Simulation summary

| crystal | system | method | remark | result |
|---|---|---|---|---|
| the reaction CHCHO* + O* → CHCO* + OH* on Rh(100) | - | r2SCAN+rVV10//rev-vdW-DF2 | not checked against measurements | Δ_rE for separately adsorbed species -0.06 eV |
| the reaction NH3* → NH2* + H* on Ru(0001) precovered with 1.9 (MeCp) per nm² | 1.59 nm² cell | rev-vdW-DF2 | not checked against measurements | Δ_rE for separately adsorbed species -0.39 eV |
| low-cristobalite SiO2(101) with 4.9 NH2 per square nanometre | etch step (*O)SiF3 + HF(g) + HF(g) → *OH + HF(g) + SiF4(g) (HF breaking the last Si-O back bond, with a second HF as the proton's relay; once the site has reacted with 2 HF), periodic slab with a lateral area of 1.63 nm² | RPBE//r2SCAN+rVV10 | not checked against measurements; the surface is metastable, as it has a lower form | net energy change from isolated reactants to isolated products -0.31 eV; reaction energy ΔE at the most favourable site found (isolated reactants to isolated products) -0.45 eV; energy of reaction from infinitely separated reactants to surface-bound products prior to desorption -0.54 eV |
| surface reaction Al(CH3CH(CH2)CH3)(ads) → Al(ads) + CH3CH(CH2)CH3(ads) on Ni2Al3(10-11) with Al termination | - | r2SCAN+rVV10//rev-vdW-DF2 | this method puts whole depositions too far uphill | Δ_rE for separately adsorbed species -0.20 eV |
| Al(N(CH3)2)F* -> AlF* + N(CH3)2* on D023-ZrAl3(110), Al terminated | - | optB88-vdW//rev-vdW-DF2 | this method puts whole depositions too far uphill | Δ_rE for separately adsorbed species 0.20 eV |
| the reaction Si2H6* → SiH3SiH2* + H* on Ni/Si-terminated NiSi(111) precovered with 1.9 (Cp) per nm² | 1.54 nm² cell | optB88-vdW//rev-vdW-DF2 | not checked against measurements | Δ_rE for separately adsorbed species -1.37 eV |
| the reaction cyclo[CCHCHCHCHCH]* → cyclo[CCCHCHCHCH]* + H* on Ir(100) | - | rev-vdW-DF2 | not checked against measurements | Δ_rE for separately adsorbed species -0.30 eV |
| β-Si3N4(0001) with 6.0 NH2 and 6.0 NH per nm² | reaction N-H* + N-Zr(NMe2)3* → (N)2Zr(NMe2)2* + HNMe2 (later ligand exchange; following N-H* + Zr(NMe2)4 → N-Zr(NMe2)3* + HNMe2; the grafted Zr is bonded to one NH and one NH2 of the surface), 1.50 nm² cell | r2SCAN+rVV10 | not checked against measurements | reaction energy to separated products at the most favourable site found 0.45 eV |
| the reaction CH3CH(CH3)NH2* → CH3CH(CH3)NH* + H* on Al-terminated NiAl(100) | - | RPBE//rev-vdW-DF2 | not checked against measurements | Δ_rE for separately adsorbed species -0.80 eV |